DFT results

DFT (r2SCAN) predicts that Mg2Ir5AlB2 (P4/mbm) (r2SCAN structure) has an average Fermi velocity of 7.10 ×10⁵ m/s.